Task: estimate the SCAN+rVV10 result for a neutral Ga vacancy (site 1 of 4) in InGa4NAs4 (R3m) (40-atom cell) (remark: doubtful: the moment doesn't fit the electron count, so bands are partly filled on this k-mesh).
Answer: net spin magnetization integrated over the cell 0.778 μB and largest atomic spin magnetic moment 0.157 μB

Task: estimate the r²SCAN result for Bi substituting for Se (site 3 of 3) in MoW3Se3Te5 (Cm) (site fraction 1/6) (remark: doubtful: the moment doesn't fit the electron count, so bands are partly filled on this k-mesh).
Answer: net spin magnetization integrated over the cell 0.735 μB and largest atomic spin magnetic moment 0.202 μB

Q: What does GGA-PBEsol give for Sb substituting for Ge in AlFe2Ge (Fm-3m) (site fraction 1/8) (remark: doubtful)?
A: The net spin magnetization integrated over the cell is 0.003 μB.

Q: What does r²SCAN give for a neutral Na vacancy (site 1 of 2) in K2Na3AuO4 (C2/m) (30-atom cell)?
A: The net spin magnetization integrated over the cell is 1 μB and the largest atomic spin magnetic moment is 0.147 μB.

Q: What does GGA-PBEsol give for Sb substituting for Te in ordered Cs1.5Rb0.5Te (P-4m2) (site fraction 1/8)?
A: The net spin magnetization integrated over the cell is 1 μB and the largest atomic spin magnetic moment is 0.651 μB.

Task: estimate the WC result for Ge substituting for In in a sheet of InSbO3 (site fraction 1/6).
Answer: net spin magnetization integrated over the cell 0.985 μB and largest atomic spin magnetic moment 0.235 μB

Q: What does mTASK give for Te substituting for I in PbBrI (R-3m) (site fraction 1/8)?
A: The net spin magnetization integrated over the cell is 1.006 μB and the largest atomic spin magnetic moment is 0.316 μB.

Q: What does r2SCAN+D3(BJ)-ATM give for vanadium substituting for Ti in TiGeSe6 (P-1) (site fraction 1/4)?
A: The net spin magnetization integrated over the cell is 1 μB and the largest atomic spin magnetic moment is 1.217 μB.